Relaxed structures from a DFT study of these cases:
- a Ga dangling bond (backed by three N) with added O near the interface of Al2SiO5 on GaN(0001)
- a Ga dangling bond (backed by three N) near the interface of Al2SiO5 on GaN(0001)

They can include metastable forms and reference structures, such as a clean host or a free molecule. Learned potentials proposed many of the starting structures, and made any amorphous part.

A periodic cell (Al30Ga75H3N75O77Si15, charge +1), relaxed in r2SCAN:
275
Lattice="11.4785 0 0 -0.4415 11.47 0 0.5053 -0.5656 23.5528" pbc="T T T"
N 3.58 0.925 0.038
N 0.99 10.139 0.045
N 0.453 1.668 0.066
N 2.679 3.968 0.093
N 8.062 5.556 0.088
N 10.275 7.852 0.071
N 7.229 8.598 0.059
N 9.376 10.873 0.086
Ga 8.455 0.728 0.502
Ga 5.38 1.488 0.5
Ga 3.629 7.535 0.537
Ga 7.559 3.735 0.553
Ga 4.49 4.518 0.591
Ga 1.409 5.305 0.641
Ga 9.863 6.013 0.624
Ga 6.681 6.822 0.636
Ga 5.843 9.833 0.567
Ga 2.813 10.556 0.593
Ga 2.232 2.194 0.693
Ga 10.672 3.009 0.652
Ga 0.581 8.335 0.662
Ga 8.929 9.084 0.733
Ga -0.336 11.382 0.723
N 8.472 0.695 2.487
N 5.398 1.448 2.484
N 7.596 3.747 2.523
N 3.616 7.567 2.54
N 5.848 9.885 2.537
N 2.289 2.198 2.62
N 10.686 2.987 2.601
N 4.505 4.504 2.563
N 1.424 5.303 2.593
N 9.822 6.048 2.583
N 6.719 6.814 2.594
N 0.56 8.339 2.598
N 2.757 10.621 2.559
N -0.346 11.383 2.643
N 8.945 9.105 2.651
Ga 6.718 0.192 3.171
Ga 3.644 0.93 3.192
Ga 8.908 2.475 3.179
Ga 5.832 3.235 3.162
Ga 2.746 4.003 3.198
Ga 11.14 4.776 3.219
Ga 8.043 5.532 3.189
Ga 4.943 6.294 3.178
Ga 1.884 7.07 3.237
Ga 10.274 7.824 3.24
Ga 7.155 8.597 3.211
Ga 4.08 9.345 3.177
Ga 1.004 10.122 3.239
Ga 9.351 10.904 3.23
Ga 0.525 1.707 3.252
N 6.731 0.192 5.141
N 8.929 2.475 5.141
N 5.841 3.243 5.126
N 4.953 6.301 5.144
N 4.079 9.361 5.149
N 3.638 0.941 5.155
N 0.54 1.704 5.204
N 2.745 4.001 5.162
N 11.148 4.774 5.17
N 8.054 5.537 5.153
N 1.875 7.074 5.189
N 10.276 7.841 5.193
N 7.164 8.602 5.171
N 0.993 10.131 5.194
N 9.371 10.899 5.182
Ga 11.579 -0.081 5.834
Ga 8.495 0.702 5.797
Ga 5.4 1.467 5.768
Ga 2.317 2.218 5.803
Ga 10.693 2.992 5.789
Ga 7.604 3.749 5.769
Ga 4.515 4.518 5.767
Ga 1.436 5.284 5.8
Ga 9.823 6.05 5.784
Ga 6.715 6.809 5.774
Ga 3.649 7.579 5.794
Ga 0.564 8.352 5.832
Ga 8.932 9.11 5.799
Ga 5.838 9.877 5.785
Ga 2.763 10.631 5.812
N 5.396 1.479 7.719
N 10.709 3.001 7.743
N 7.615 3.753 7.73
N 4.511 4.522 7.728
N 9.84 6.062 7.734
N 6.714 6.812 7.74
N 11.575 -0.087 7.813
N 8.52 0.703 7.759
N 2.316 2.214 7.776
N 1.444 5.295 7.757
N 3.655 7.581 7.751
N 0.584 8.37 7.798
N 8.941 9.105 7.768
N 5.84 9.884 7.751
N 2.76 10.63 7.784
Ga 6.731 0.219 8.326
Ga 8.069 5.549 8.325
Ga 3.657 0.939 8.394
Ga 0.533 1.717 8.385
Ga 8.954 2.498 8.376
Ga 5.837 3.263 8.354
Ga 2.758 4.013 8.379
Ga 11.155 4.784 8.373
Ga 4.949 6.289 8.385
Ga 1.904 7.073 8.394
Ga 10.292 7.839 8.372
Ga 7.165 8.596 8.358
Ga 4.08 9.349 8.411
Ga 9.361 10.874 8.434
Ga 1.009 10.152 8.474
N 6.734 0.254 10.25
N 0.515 1.713 10.346
N 8.973 2.519 10.343
N 5.833 3.282 10.307
N 11.168 4.8 10.32
N 8.087 5.572 10.26
N 10.352 7.856 10.323
N 7.152 8.588 10.331
N 3.668 0.932 10.365
N 2.746 4.009 10.356
N 4.934 6.267 10.365
N 1.931 7.073 10.359
N 4.087 9.325 10.379
N 1.014 10.19 10.503
N 9.319 10.844 10.461
Ga 8.455 0.745 10.944
Ga 5.428 1.485 10.924
Ga 2.303 2.204 10.869
Ga 7.618 3.808 10.869
Ga 1.434 5.303 10.934
Ga 6.728 6.783 10.862
Ga 5.858 9.928 10.871
Ga 11.519 -0.043 11.03
Ga 10.725 3.041 10.993
Ga 4.504 4.494 11.027
Ga 9.824 6.091 10.965
Ga 0.624 8.353 10.978
Ga 8.912 9.001 10.986
Ga 3.67 7.556 11.054
Ga 2.843 10.631 11.121
O 9.248 7.755 12.473
O 5.979 10.403 12.582
O 2.306 2.003 12.731
O 7.472 3.853 12.725
O 9.711 5.282 12.665
O 6.661 6.407 12.671
O 8.379 1.144 12.798
O 5.485 1.816 12.797
O 1.188 5.525 12.84
O 1.143 8.232 12.794
O 11.144 0.386 12.865
O 11.23 3.122 12.884
O 4.095 4.163 12.904
O 3.375 10.512 12.883
O 3.746 7.172 13.018
Al 7.124 2.265 13.423
Al 8.063 5.468 13.439
Al 0.697 1.735 13.514
Al 11.18 4.791 13.477
Al 3.904 2.223 13.573
Al 9.563 0.227 13.785
Al 2.131 6.709 13.8
Al 5.455 7.092 13.782
O 8.714 7.347 13.807
O 8.214 10.114 13.757
Si 6.526 10.028 14.009
Si 0.665 8.922 14.204
O 6.093 8.538 14.434
O 10.637 9.276 14.405
Si 3.008 10.835 14.404
Si 4.176 4.724 14.46
O 1.499 10.244 14.511
O 3.593 0.927 14.714
Al 9.021 8.845 14.697
O 5.374 5.69 14.809
O 7.285 2.396 15.095
O 4.13 3.226 15.118
O 8.374 4.949 15.069
O 2.818 5.45 15.071
O 1.112 7.57 15.085
O 0.852 1.684 15.177
O 11.045 5.312 15.2
O 6.181 11.074 15.158
O 9.733 0.684 15.396
O 3.68 10.277 15.852
Si 9.618 4.888 16.016
O 8.511 9.114 16.277
Al 11.523 6.797 16.463
Si 6.79 2.425 16.579
Al 5.282 11.023 16.643
Al 1.157 0.981 16.662
Al 3.843 2.293 16.671
O 5.451 1.452 16.777
O 9.962 3.466 16.757
O 0.841 10.707 16.923
Al 9.495 1.185 16.968
O 1.56 3.553 16.984
Al 2.653 4.967 16.987
O 9.713 6.201 17.015
O 6.579 3.857 17.224
O 2.803 1.036 17.334
O 11.152 8.292 17.288
O 1.419 6.219 17.417
Al 2.724 10.671 17.398
O 7.848 1.584 17.556
Al 11.505 3.32 17.676
O 3.956 3.814 17.679
O 3.865 6.581 17.677
Si 8.166 9.626 17.733
O 6.565 10.08 17.732
O 6.693 6.772 17.757
O 11.223 1.434 17.858
Si 0.434 9.498 17.943
O 9.43 -0.376 18.106
O 2.053 9.071 18.154
O 4.28 10.815 18.214
Al 8.396 6.724 18.261
Al 2.415 7.333 18.438
Si 5.288 6.868 18.517
Al 5.5 4.042 18.582
O 8.5 8.435 18.763
Al 10.729 0.131 19.247
O 11.203 4.162 19.153
Al 5.481 10.03 19.216
O 11.28 10.22 19.21
O 8.726 5.315 19.311
O 4.951 8.286 19.264
Al 7.511 1.719 19.413
O 9.107 2.566 19.53
O 5.323 5.545 19.538
O 6.142 2.772 19.622
Si 9.683 4.121 19.718
O 7.163 0.033 19.94
O 2.062 6.971 20.042
O 10.648 0.891 20.89
O 5.37 10.012 21.071
O 1.732 -0.36 21.313
O 1.372 2.577 21.319
O 10.09 3.839 21.332
O 2.314 4.724 21.306
O 9.386 7.285 21.302
O 6.354 7.471 21.334
O 7.606 1.934 21.364
O 4.575 2.581 21.431
O 2.924 9.06 21.359
O 8.054 9.82 21.355
Al 9.396 2.147 21.529
Si 6.199 2.909 21.537
O 6.663 4.449 21.488
Al 5.647 5.857 21.503
O 0.295 6.036 21.482
Si 2.398 6.354 21.489
O 4.037 6.681 21.503
Al 4.597 8.435 21.53
O 0.223 8.657 21.456
Si 6.778 10.783 21.478
Al 0.438 4.239 21.599
Al 7.924 8.108 21.721
Al 0.799 0.992 21.761
Al 3.02 3.199 21.799
Si 1.513 9.601 21.82
Si 10.87 7.323 21.867
H 4.034 0.365 22.57
H 8.538 5.006 22.621
H 9.884 10.224 22.62
N 7.18 -0.35 23.254
N 9.452 1.935 23.428
N 6.295 2.691 23.434
N 2.307 6.526 23.376
N 11.68 4.179 23.533
N 5.464 5.713 23.532
N 4.626 8.739 23.495

A periodic cell (Al30Ga75H3N75O77Si15, charge +1), relaxed in r2SCAN:
275
Lattice="11.4785 0 0 -0.4415 11.47 0 0.5053 -0.5656 23.5528" pbc="T T T"
N 3.588 0.924 0.029
N 0.996 10.138 0.041
N 0.466 1.665 0.06
N 2.694 3.967 0.085
N 8.073 5.556 0.084
N 10.28 7.849 0.067
N 7.239 8.606 0.057
N 9.381 10.872 0.085
Ga 8.458 0.725 0.499
Ga 5.387 1.493 0.493
Ga 7.57 3.736 0.548
Ga 3.64 7.536 0.535
Ga 10.684 3.007 0.643
Ga 4.506 4.518 0.58
Ga 1.416 5.298 0.626
Ga 9.875 6.008 0.612
Ga 6.695 6.827 0.631
Ga 5.849 9.836 0.565
Ga 2.82 10.555 0.586
Ga 2.244 2.194 0.682
Ga 0.585 8.333 0.654
Ga 8.938 9.082 0.731
Ga -0.33 11.381 0.717
N 8.473 0.69 2.489
N 5.401 1.447 2.48
N 7.6 3.747 2.52
N 3.62 7.565 2.538
N 5.852 9.882 2.537
N 2.296 2.195 2.61
N 10.691 2.986 2.593
N 4.512 4.503 2.554
N 1.428 5.299 2.582
N 9.827 6.046 2.577
N 6.726 6.815 2.593
N 0.563 8.335 2.593
N 2.763 10.62 2.554
N -0.344 11.382 2.64
N 8.95 9.103 2.652
Ga 6.716 0.188 3.17
Ga 3.648 0.928 3.187
Ga 0.532 1.708 3.239
Ga 8.912 2.474 3.168
Ga 5.835 3.232 3.157
Ga 2.752 4.001 3.186
Ga 11.144 4.773 3.21
Ga 8.048 5.53 3.184
Ga 4.949 6.291 3.17
Ga 1.888 7.065 3.228
Ga 10.278 7.82 3.235
Ga 7.159 8.597 3.212
Ga 4.084 9.343 3.174
Ga 1.01 10.118 3.228
Ga 9.353 10.901 3.226
N 6.722 0.183 5.142
N 8.926 2.473 5.131
N 5.838 3.235 5.122
N 2.747 3.997 5.149
N 4.956 6.296 5.137
N 4.082 9.357 5.148
N 3.636 0.938 5.151
N 0.544 1.707 5.19
N 11.145 4.77 5.163
N 8.052 5.534 5.154
N 1.875 7.067 5.18
N 10.274 7.837 5.197
N 7.167 8.6 5.18
N 0.998 10.126 5.183
N 9.37 10.893 5.187
Ga 11.589 -0.077 5.807
Ga 8.482 0.702 5.78
Ga 5.394 1.463 5.772
Ga 2.319 2.218 5.798
Ga 10.691 2.987 5.776
Ga 7.598 3.744 5.762
Ga 4.514 4.513 5.762
Ga 1.436 5.275 5.787
Ga 9.822 6.042 5.779
Ga 6.711 6.805 5.774
Ga 3.651 7.572 5.787
Ga 0.569 8.349 5.819
Ga 8.932 9.104 5.801
Ga 5.835 9.869 5.797
Ga 2.765 10.628 5.808
N 8.495 0.704 7.738
N 5.386 1.469 7.725
N 10.698 2.99 7.732
N 7.601 3.747 7.724
N 4.506 4.515 7.718
N 1.437 5.278 7.74
N 9.834 6.053 7.74
N 6.708 6.813 7.744
N 3.653 7.57 7.735
N 11.587 -0.075 7.779
N 2.315 2.214 7.772
N 0.585 8.366 7.787
N 8.95 9.104 7.809
N 5.838 9.862 7.777
N 2.756 10.627 7.779
Ga 6.715 0.207 8.34
Ga 8.051 5.541 8.316
Ga 3.644 0.933 8.405
Ga 0.536 1.723 8.374
Ga 8.939 2.492 8.364
Ga 5.82 3.257 8.361
Ga 2.758 4.011 8.387
Ga 11.157 4.766 8.36
Ga 4.936 6.279 8.397
Ga 1.908 7.052 8.377
Ga 10.313 7.819 8.351
Ga 7.17 8.584 8.367
Ga 4.058 9.329 8.425
Ga 9.372 10.921 8.364
Ga 1.002 10.155 8.454
N 8.066 5.561 10.247
N 6.702 0.245 10.26
N 0.512 1.738 10.34
N 8.951 2.498 10.323
N 5.809 3.279 10.314
N 11.151 4.777 10.313
N 4.884 6.224 10.349
N 1.925 7.034 10.308
N 3.634 0.926 10.383
N 2.728 4.007 10.359
N 10.397 7.808 10.357
N 6.886 8.521 10.391
N 3.998 9.305 10.378
N 9.354 10.957 10.376
N 0.962 10.191 10.478
Ga 5.394 1.488 10.944
Ga 2.291 2.223 10.89
Ga 7.597 3.786 10.855
Ga 9.81 6.037 10.89
Ga 6.639 6.658 10.938
Ga 0.698 8.328 10.945
Ga 9.266 9.18 10.864
Ga 5.71 9.963 10.938
Ga 11.545 0.017 11.049
Ga 8.413 0.746 10.964
Ga 10.693 3.026 10.982
Ga 1.425 5.298 10.963
Ga 4.472 4.493 11.069
Ga 3.644 7.513 11.129
Ga 2.783 10.618 11.121
O 7.806 8.502 11.618
O 5.892 10.502 12.616
O 2.218 2.095 12.747
O 7.618 3.777 12.697
O 9.768 5.674 12.722
O 6.709 6.219 12.703
O 1.073 8.18 12.743
O 8.346 1.073 12.82
O 5.44 1.828 12.802
O 11.093 0.384 12.888
O 11.089 3.162 12.885
O 4.138 4.155 12.936
O 1.165 5.462 12.854
O 3.586 7.038 12.902
O 3.228 10.392 12.882
Al 7.104 2.236 13.415
Al 0.608 1.792 13.533
Al 11.13 4.834 13.5
Al 8.157 5.388 13.516
Al 3.848 2.236 13.615
Al 2.141 6.659 13.788
Al 9.501 0.163 13.86
O 8.138 10.049 13.852
Si 6.44 10.084 14.035
Si 0.524 8.807 14.136
O 10.423 8.854 14.158
Al 6.295 7.01 14.257
Si 2.829 10.774 14.382
Si 4.244 4.761 14.474
O 8.087 7.038 14.537
O 5.914 8.642 14.497
O 1.279 10.19 14.464
O 3.434 0.873 14.627
Al 8.812 8.622 14.769
O 8.712 4.483 14.913
O 5.505 5.605 14.921
O 7.121 2.388 15.081
O 4.066 3.238 15.149
O 2.902 5.503 15.107
O 1.072 7.524 15.054
O 6.549 -0.319 15.171
O 0.775 1.735 15.203
O 11.176 5.222 15.27
O 9.711 0.729 15.438
O 3.549 10.267 15.826
Si 9.749 4.739 16.044
O 8.641 9.285 16.319
Al 11.554 6.743 16.445
Al 5.639 -0.395 16.636
Al 1.097 0.875 16.605
Si 6.696 2.432 16.58
O 5.331 1.506 16.827
Al 3.678 2.398 16.771
O 10.09 3.357 16.871
O 0.782 10.624 16.892
Al 9.502 1.333 16.995
O 1.738 3.524 17.01
Al 2.753 5.041 16.989
O 9.697 6.109 16.96
O 6.614 3.884 17.223
O 2.727 0.996 17.315
O 11.14 8.204 17.309
O 1.446 6.201 17.43
Al 2.671 10.642 17.392
O 7.794 1.601 17.528
Al 11.687 3.252 17.744
O 3.88 6.607 17.697
O 6.703 6.781 17.719
O 6.551 10.112 17.729
O 4.01 3.89 17.751
Si 8.169 9.699 17.762
O 11.31 1.397 17.897
Si 0.39 9.44 17.948
O 9.391 -0.29 18.184
Al 8.42 6.723 18.222
O 2.019 9.057 18.178
O 4.235 10.792 18.195
Si 5.316 6.896 18.517
Al 2.412 7.334 18.456
Al 5.568 4.083 18.598
O 8.483 8.444 18.74
O 11.292 4.12 19.195
Al 5.471 10.056 19.205
O 11.235 10.175 19.204
Al 10.748 0.134 19.254
O 8.797 5.31 19.277
O 4.975 8.304 19.27
Al 7.534 1.718 19.385
O 9.148 2.546 19.475
O 5.387 5.586 19.549
O 6.191 2.804 19.635
Si 9.732 4.096 19.689
O 7.116 0.056 19.94
O 2.063 6.968 20.059
O 10.671 0.891 20.903
O 5.358 10.024 21.074
O 1.738 -0.371 21.297
O 1.404 2.568 21.306
O 10.096 3.818 21.315
O 2.324 4.726 21.306
O 9.385 7.303 21.296
O 6.359 7.492 21.347
O 8.047 9.845 21.341
O 7.643 1.942 21.35
O 4.601 2.599 21.418
O 2.931 9.049 21.363
Al 9.421 2.134 21.536
Si 6.231 2.921 21.516
O 6.692 4.464 21.498
Al 5.673 5.87 21.504
O 0.273 6.023 21.472
Si 2.423 6.353 21.497
O 4.056 6.679 21.502
Al 4.611 8.439 21.526
O 0.231 8.648 21.456
Si 6.764 10.799 21.472
Al 0.449 4.233 21.564
Al 7.931 8.133 21.713
Al 0.822 0.989 21.756
Al 3.042 3.202 21.789
Si 1.519 9.593 21.814
Si 10.87 7.317 21.859
H 4.046 0.361 22.561
H 8.543 5.004 22.617
H 9.891 10.225 22.618
N 7.182 -0.347 23.253
N 9.462 1.932 23.434
N 6.312 2.69 23.424
N 2.316 6.524 23.372
N 11.69 4.173 23.515
N 5.477 5.717 23.533
N 4.633 8.739 23.496

A periodic cell (Al30Ga75H3N75O77Si15, charge +2, net moment 1 μB), relaxed in r2SCAN:
275
Lattice="11.4785 0 0 -0.4415 11.47 0 0.5053 -0.5656 23.5528" pbc="T T T"
N 7.257 8.579 0.022
N 1.024 10.139 0.042
N 3.6 0.924 0.054
N 0.474 1.668 0.062
N 2.695 3.961 0.107
N 8.078 5.543 0.069
N 10.309 7.844 0.06
N 9.404 10.868 0.076
N 4.958 6.274 0.362
Ga 8.489 0.731 0.495
Ga 5.406 1.464 0.506
Ga 7.571 3.721 0.554
Ga 9.886 6.007 0.631
Ga 3.592 7.589 0.59
Ga 5.902 9.841 0.579
Ga 2.827 10.579 0.628
Ga 2.245 2.185 0.712
Ga 10.695 3.007 0.658
Ga 4.474 4.44 0.683
Ga 1.436 5.305 0.662
Ga 6.768 6.836 0.671
Ga 0.601 8.341 0.676
Ga 8.957 9.084 0.719
Ga -0.313 11.383 0.723
N 8.492 0.694 2.479
N 5.419 1.438 2.49
N 7.611 3.746 2.523
N 5.875 9.881 2.538
N 2.302 2.195 2.634
N 10.703 2.988 2.602
N 4.512 4.487 2.627
N 1.442 5.305 2.606
N 9.836 6.047 2.581
N 6.749 6.815 2.617
N 3.626 7.579 2.572
N 0.576 8.34 2.604
N 8.962 9.103 2.636
N 2.775 10.622 2.577
N -0.328 11.38 2.64
Ga 6.742 0.19 3.182
Ga 3.662 0.933 3.211
Ga 8.925 2.473 3.183
Ga 5.857 3.219 3.189
Ga 2.744 3.995 3.239
Ga 11.154 4.774 3.23
Ga 8.066 5.521 3.21
Ga 4.961 6.294 3.202
Ga 10.287 7.824 3.246
Ga 7.181 8.602 3.233
Ga 4.106 9.358 3.204
Ga 9.368 10.902 3.23
Ga 0.536 1.702 3.264
Ga 1.89 7.07 3.264
Ga 1.017 10.122 3.256
N 6.744 0.189 5.145
N 8.939 2.473 5.141
N 5.854 3.238 5.142
N 3.649 0.942 5.166
N 0.548 1.702 5.209
N 2.749 4 5.186
N 11.156 4.774 5.175
N 8.065 5.534 5.163
N 4.963 6.304 5.158
N 1.883 7.076 5.204
N 10.284 7.842 5.194
N 7.177 8.603 5.181
N 4.093 9.365 5.162
N 1.003 10.131 5.202
N 9.381 10.896 5.18
Ga 11.586 -0.082 5.844
Ga 8.506 0.7 5.806
Ga 5.412 1.462 5.783
Ga 2.322 2.213 5.819
Ga 10.701 2.991 5.797
Ga 7.618 3.746 5.783
Ga 4.525 4.516 5.779
Ga 1.44 5.286 5.818
Ga 9.832 6.051 5.796
Ga 6.727 6.809 5.789
Ga 3.658 7.582 5.811
Ga 0.57 8.355 5.846
Ga 8.944 9.11 5.813
Ga 5.851 9.879 5.804
Ga 2.771 10.632 5.827
N 5.403 1.476 7.728
N 10.712 3 7.747
N 7.621 3.753 7.737
N 4.515 4.523 7.734
N 9.842 6.065 7.741
N 6.718 6.814 7.748
N 11.577 -0.088 7.818
N 8.523 0.702 7.764
N 2.317 2.213 7.782
N 1.444 5.299 7.767
N 3.657 7.585 7.762
N 0.584 8.372 7.806
N 8.944 9.104 7.775
N 5.844 9.884 7.764
N 2.762 10.631 7.793
Ga 6.737 0.217 8.342
Ga 8.072 5.55 8.334
Ga 3.66 0.941 8.4
Ga 0.533 1.716 8.392
Ga 8.957 2.497 8.384
Ga 5.841 3.262 8.357
Ga 2.758 4.013 8.381
Ga 11.154 4.783 8.379
Ga 4.951 6.292 8.389
Ga 1.905 7.077 8.404
Ga 10.293 7.841 8.384
Ga 7.168 8.598 8.373
Ga 4.083 9.353 8.427
Ga 9.363 10.873 8.444
Ga 1.01 10.153 8.484
N 6.734 0.25 10.266
N 8.97 2.518 10.349
N 5.833 3.281 10.305
N 11.161 4.798 10.321
N 8.081 5.574 10.266
N 10.348 7.856 10.334
N 7.149 8.591 10.344
N 3.665 0.94 10.364
N 0.511 1.711 10.351
N 2.738 4.011 10.351
N 4.929 6.273 10.363
N 1.925 7.079 10.366
N 4.082 9.333 10.397
N 1.01 10.192 10.509
N 9.314 10.84 10.465
Ga 5.426 1.486 10.923
Ga 2.298 2.208 10.867
Ga 7.614 3.809 10.873
Ga 1.428 5.305 10.928
Ga 6.722 6.786 10.864
Ga 5.856 9.93 10.893
Ga 11.511 -0.046 11.034
Ga 8.457 0.744 10.953
Ga 10.721 3.04 10.993
Ga 4.5 4.497 11.007
Ga 9.82 6.09 10.967
Ga 0.618 8.357 10.99
Ga 8.908 8.998 11.003
Ga 3.664 7.56 11.054
Ga 2.835 10.645 11.123
O 9.258 7.767 12.497
O 5.945 10.378 12.615
O 2.3 1.993 12.733
O 7.454 3.854 12.727
O 9.693 5.281 12.663
O 6.649 6.421 12.675
O 8.371 1.137 12.806
O 5.48 1.808 12.798
O 1.158 5.543 12.823
O 1.121 8.249 12.815
O 11.123 0.376 12.865
O 11.226 3.119 12.883
O 4.09 4.169 12.867
O 3.35 10.627 12.893
O 3.726 7.188 13.017
Al 7.119 2.263 13.42
Al 8.046 5.476 13.433
Al 0.683 1.723 13.502
Al 3.901 2.227 13.549
Al 11.167 4.79 13.465
Al 9.549 0.222 13.803
Al 2.1 6.726 13.785
Al 5.436 7.104 13.779
O 8.709 7.352 13.823
O 8.193 10.11 13.783
Si 6.508 10.017 14.04
Si 0.641 8.933 14.23
Si 4.155 4.732 14.418
Si 2.977 10.876 14.421
O 6.078 8.528 14.473
O 10.617 9.28 14.469
O 1.48 10.26 14.518
Al 8.995 8.845 14.734
O 3.577 0.977 14.775
O 5.334 5.705 14.803
O 2.769 5.419 15.011
O 7.282 2.343 15.097
O 4.143 3.238 15.073
O 8.335 4.939 15.06
O 1.093 7.575 15.102
O 0.83 1.608 15.159
O 11.019 5.297 15.189
O 6.169 11.049 15.205
O 9.702 0.663 15.423
O 3.649 10.289 15.851
Si 9.589 4.862 15.989
O 8.454 9.107 16.312
Al 3.772 2.196 16.535
Al 11.496 6.775 16.462
Si 6.763 2.394 16.569
Al 1.087 0.932 16.662
O 9.911 3.433 16.725
Al 5.243 11.034 16.665
O 5.417 1.43 16.783
O 1.48 3.517 16.883
Al 2.579 4.908 16.884
O 0.775 10.656 16.932
Al 9.449 1.193 16.985
O 9.691 6.169 16.999
O 6.517 3.839 17.171
O 2.742 0.992 17.321
O 11.104 8.239 17.341
O 1.392 6.176 17.402
O 3.826 6.529 17.442
Al 2.657 10.641 17.385
O 7.812 1.613 17.603
Al 11.458 3.304 17.635
O 3.856 3.732 17.598
O 6.721 6.771 17.553
Si 8.141 9.63 17.773
O 6.542 10.122 17.828
O 11.188 1.426 17.863
Si 0.387 9.458 17.973
O 9.409 -0.387 18.119
O 2.017 9.03 18.147
Al 8.387 6.721 18.197
Si 5.267 6.831 18.188
O 4.214 10.774 18.215
Al 2.436 7.291 18.367
Al 5.383 3.945 18.467
O 8.438 8.407 18.786
O 4.875 8.153 19.048
O 11.196 4.254 19.055
Al 5.34 9.834 19.13
O 11.246 10.206 19.235
Al 10.697 0.128 19.264
O 8.676 5.342 19.326
O 5.295 5.542 19.277
Al 7.533 1.889 19.474
O 9.169 2.626 19.498
O 6.094 2.875 19.653
Si 9.715 4.186 19.689
O 2.221 6.929 20.001
O 7.438 0.272 20.173
O 10.66 0.925 20.895
O 5.485 9.965 20.931
Al 5.586 5.986 20.97
O 6.395 7.49 21.237
O 1.75 -0.353 21.309
O 1.393 2.587 21.327
O 10.169 3.904 21.298
O 2.406 4.707 21.319
O 9.464 7.228 21.288
O 2.987 9.103 21.349
O 7.657 2.376 21.386
O 0.297 8.641 21.438
O 8.134 9.766 21.357
Si 6.882 10.757 21.45
Al 9.431 2.222 21.523
O 4.558 2.397 21.469
O 0.442 6.062 21.485
Si 2.419 6.339 21.487
Si 6.109 2.967 21.607
Al 0.501 4.24 21.622
O 4.097 6.7 21.578
Al 4.624 8.486 21.642
O 6.172 4.583 21.691
Al 7.99 8.062 21.675
Al 0.81 0.998 21.755
Al 3.056 3.159 21.814
Si 1.558 9.618 21.818
Si 10.943 7.317 21.864
H 4.055 0.386 22.586
H 8.584 5.019 22.602
H 9.905 10.225 22.609
N 7.214 -0.366 23.227
N 9.475 1.944 23.42
N 2.339 6.533 23.388
N 6.285 2.686 23.477
N 11.71 4.185 23.538
N 4.665 8.764 23.527
